r2SCAN run on monoclinic NaSbS₂(001) surface, thickness t = 8.5 Å finished: surface energy = 0.2 J/m²
r2SCAN+D3(BJ) run on Mo₃ZrS₅Te₃ in P3m1 finished: density of states within about 0.4 eV of the Fermi level = 0.203 states/eV per atom, spin polarisation near the Fermi level = 27.58 %, largest spin moment on one atom = 0.331 μB
rVV10 run on Sn₂TaS₄Se₂ in C2/m, neutral Se self-interstitial, 27-atom host supercell, chemical potentials taken from the elemental phases finished: formation energy = 1.2 eV
PBEsol run on alpha-MoB2 in P6/mmm, neutral C interstitial, 24-atom cell finished: density of states within about 0.4 eV of the Fermi level = 0.357 states/eV per atom